First-principles data

C₁₃H₆HgN₄OS₂ (C2/c) / r2SCAN+rVV10 / average Bader volume of Hg: 25.1 Å³ / average Bader volume of C: 10.0 Å³ / average Bader volume of O: 19.2 Å³ / average Bader volume of N: 18.2 Å³ / average Bader volume of H: 6.0 Å³ / average Bader volume of S: 26.3 Å³
Hf₄Ru₃Zn (Pmmm) / r2SCAN / average Bader volume of Hf: 13.5 Å³ / average Bader volume of Ru: 21.8 Å³ / average Bader volume of Zn: 17.3 Å³
SrCaCl₂F₂ (P4/nmm) / r2SCAN / average Bader volume of Sr: 16.4 Å³ / average Bader volume of Ca: 12.5 Å³ / average Bader volume of Cl: 27.9 Å³ / average Bader volume of F: 13.0 Å³
BiGa₂AlS₆ (C2/c) / r2SCAN / average Bader volume of Bi: 22.4 Å³ / average Bader volume of Ga: 12.8 Å³ / average Bader volume of Al: 5.8 Å³ / average Bader volume of S: 30.0 Å³
Sr₄Mo₃O₁₀ (Immm) / r2SCAN+U / average Bader volume of Sr: 16.5 Å³ / average Bader volume of Mo: 10.0 Å³ / average Bader volume of O: 13.3 Å³
Fe₃Ni₄Al (I4/mmm) / r2SCAN / average Bader volume of Fe: 11.2 Å³ / average Bader volume of Ni: 13.0 Å³ / average Bader volume of Al: 5.4 Å³
Sc₂AlF₉ (P-3m1) / r2SCAN / average Bader volume of Sc: 8.1 Å³ / average Bader volume of Al: 3.0 Å³ / average Bader volume of F: 15.8 Å³
CuGaCr₄Se₈ (F-43m) / r2SCAN / average Bader volume of Cu: 15.5 Å³ / average Bader volume of Ga: 15.1 Å³ / average Bader volume of Cr: 10.7 Å³ / average Bader volume of Se: 27.0 Å³